First-principles data

amorphous InGaZnO4, In on Ga's site | DFT-HSE06 (remark: this method missed its lab check; a learned potential made the glass) | SD of vertical charge transition level from E_VBM across defect sites (q: +1 → 0): 0.19 eV